Crystal  Space group  Case  Theory  Onset of the high-absorption region (α ≥ 10/μm) [eV]  Reflectance (589 nm) [%]  n at 589 nm  k (589 nm)  n at 193 nm  k (193 nm)
Sr$_4$GeSeBr$_2$  P2/m, No. 10  lattice fixed to that of Sr$_4$GeSeI$_2$  PBE0  2.128  22.06  2.682  0.456  1.709  1.095